First-principles data

Ni substituting for Al at the coincidence interface of NiAl(110) with Ta-terminated WC-type TaN(0001), one antisite atom per 1.51 nm², matched at 13:20 surface cells, rotated by 16.1°, TaN strained by 1.5% and -0.6%
functional: r²SCAN
remark: not checked against measurements; an idealized interface, with no sites tried inside the TaN; the host has moments that may be an artifact; the conductor would break within itself first
E_seg^FS, antisite from bulk NiAl to the NiAl fracture surface (negative = binding): 0.03 eV

Si substituting for Al at the coincidence interface of NiAl(110) with two sheets of graphene, one solute atom per 1.04 nm², matched at 9:20 surface cells, rotated by 30°, graphene strained by 0.8% and -1.2%
functional: r2SCAN+rVV10
remark: not checked against measurements; an idealized interface, with no sites tried inside the graphene
free surface segregation energy, bulk NiAl substitutional site → NiAl fracture surface (negative when surface-bound): -0.27 eV

Si substituting for Al at the coincidence interface of NiAl(110) with bcc Ta(110), one solute atom per 0.70 nm², matched at 2:3 surface cells, rotated by 0°, Ta strained by 0.1% and 0.1%
functional: r²SCAN
remark: not checked against measurements; an idealized interface, with no sites tried inside the Ta; the conductor would break within itself first
free-surface segregation energy from a substitutional site in bulk NiAl (negative if bound) (solute on the Ta fracture surface): 1.43 eV

S_Al substitutional defect at the coincidence interface between NiAl(110) and O-terminated SiO2(0001) (α-quartz), 1.74 nm² of interface per solute atom, surface cell ratio 15:8, relative rotation 30°, residual SiO2 strain 2.9% / 0.8%
functional: r²SCAN
remark: not checked against measurements; an idealized interface, with no sites tried inside the SiO2; the partner has distorted; a lower, rearranged form isn't counted; the conductor would break within itself first; the fracture surfaces are metastable; the bare oxygen-rich face may have a lower form
free surface segregation energy, bulk NiAl substitutional site → NiAl fracture surface (negative when surface-bound): -5.02 eV

P_Ni substitutional defect at the coincidence-site interface of NiAl(110) and cubic (3C) SiC(111) with Si termination, 1.16 nm² of interface per solute atom, surface cell ratio 10:14, relative rotation 10.9°, residual SiC strain 1.4% / -0.6%
functional: r²SCAN
remark: not checked against measurements; an idealized interface, with no sites tried inside the SiC
free surface segregation energy, bulk NiAl substitutional site → NiAl fracture surface (negative when surface-bound): -2.02 eV

P_Al substitutional defect at the NiAl(110)/Ru(0001) coincidence-lattice interface, one impurity atom per 0.93 nm², near-coincidence match of 8:15 surface cells, in-plane rotation 30°, misfit accommodated by straining the ruthenium -0.2% and -2.2%
functional: r²SCAN
remark: not checked against measurements; an idealized interface, with no sites tried inside the Ru; the conductor would break within itself first
free-surface segregation energy from a substitutional site in bulk NiAl (negative if bound) (solute on the Ru fracture surface): -0.69 eV